Calculated properties

## K₅CuO₂(O₂) [Cc, monoclinic]
r2SCAN+U results
formation enthalpy: -1.18 eV/atom

## Sc₃CN(011̄3) surface [P3m1, trigonal]
DFT-r2SCAN results
specific surface energy: 1.33 J m-2

## DyScSe₃ [Pnma, orthorhombic]
DFT-HSE06 results
remark: 4f levels left out
theoretical E_g^dir: 2.35 eV

## Rb₇Na₃Er₄(IO₃)F₂₁ [R3m, rhombohedral], gap: G0W0
the Bethe-Salpeter equation (on r2SCAN's bands, from G0W0's gap) results
remark: 4f levels left out
theoretical optical gap (first bright exciton, based on the G₀W₀ band gap): 6.07 eV

## BaMo₃Te₃ [P6₃/m, hexagonal]
r2SCAN+rVV10 results
average volume per atom: 25.9 Å³/atom

## Pd₃SnO₈ [Pmn2₁, orthorhombic]
derived from AMSET without the carriers' screening of phonons (r2SCAN's bands fitted to HSE06's, with spin-orbit coupling), and from the phonons' Boltzmann equation (r2SCAN) results
dimensionless figure of merit at 900 K, optimised over electron concentration, with the phonon thermal conductivity scaled from 300 K: 0.16

## SbBrF₂ [Pca2₁, orthorhombic]
DFT-r2SCAN results
formation enthalpy: -1.86 eV/atom

## Co3SnGe2 [P-62m]
DFT-r2SCAN results
average volume per atom: 14.7 Å³/atom